{"formula": "adsorbed O atom on IrSi(011) with Si termination", "case": "axes b < a < c, the most weakly bound atom of an adsorbed layer of 10.2 O atoms/nm² (8 per cell), with the others left on the surface, most stable site", "xc": "rev-vdW-DF2", "remark": "the layer reconstructs the surface, and other reconstructions may be lower", "height of O above the clean surface's top atoms [Å]": 1.05, "distance from O to the nearest Si [Å]": 1.69, "distance from O to the nearest other O of the layer [Å]": 2.60, "Bader charge of O [e]": -1.53}
{"formula": "oxygen atom adsorbed on the Si/Ti termination of Ti5Si3(0001)", "case": "most favorable site, 2.1 O atoms nm⁻²", "xc": "rev-vdW-DF2", "height of O above the clean surface's top atoms [Å]": 0.77, "distance from O to the nearest Ti [Å]": 1.93, "Bader charge of O [e]": -1.19}
{"formula": "O absorbed interstitially just under the Al-terminated NiAl(100) surface", "case": "4.5 O/nm² adlayer (3 per cell), weakest-bound atom placed in its most stable position 2.15 to 4.3 Å beneath the surface, all others adsorbed", "xc": "rev-vdW-DF2", "remark": "the layer reconstructs the surface, and other reconstructions may be lower; metastable, as a structure with a displaced host atom lies lower", "height of O above the clean surface's top atoms [Å]": -3.28, "distance from O to the nearest Al [Å]": 1.76, "distance from O to the nearest Ni [Å]": 1.95, "distance from O to the nearest other O of the layer [Å]": 6.11, "Bader charge of O [e]": -1.50}
{"formula": "TS geometry for migration of atomic oxygen into Ru(10-11)", "case": "O overlayer of areal density 15.1 nm⁻² (10 atoms per cell), most weakly held atom between its optimal sites on the surface and no more than 2.15 Å beneath it, remainder left adsorbed", "xc": "rev-vdW-DF2", "remark": "the highest saddle may be that of a move along the surface", "height of O above the clean surface's top atoms [Å]": 0.26, "distance from O to the nearest Ru [Å]": 2.00, "distance from O to the nearest O [Å]": 2.27, "distance from O to the nearest other O of the layer [Å]": 2.27, "Bader charge of O [e]": -0.93}
{"formula": "O absorbed interstitially just under the Si-terminated TaSi2(10-12) surface", "case": "9.8 O/nm² adlayer (10 per cell), weakest-bound atom placed in its most stable position 2.15 to 4.3 Å beneath the surface, all others adsorbed", "xc": "rev-vdW-DF2", "height of O above the clean surface's top atoms [Å]": -3.63, "distance from O to the nearest Si [Å]": 1.69, "distance from O to the nearest Ta [Å]": 2.28, "distance from O to the nearest other O of the layer [Å]": 4.34, "Bader charge of O [e]": -1.66}
{"formula": "subsurface interstitial O under the stepped Rh(211) surface", "case": "the most weakly bound atom of an adsorbed layer of 9.9 O atoms/nm² (7 per cell), with the others left on the surface, most stable site up to 2.15 Å deep", "xc": "rev-vdW-DF2", "remark": "metastable, as a structure with another adatom moved lies lower", "height of O above the clean surface's top atoms [Å]": -1.09, "distance from O to the nearest Rh [Å]": 1.96, "distance from O to the nearest other O of the layer [Å]": 2.74, "Bader charge of O [e]": -0.83}